When ZrHf3Si3Ge in Pm is calculated with SG4, the cell volume per atom is 17 Å^3/atom.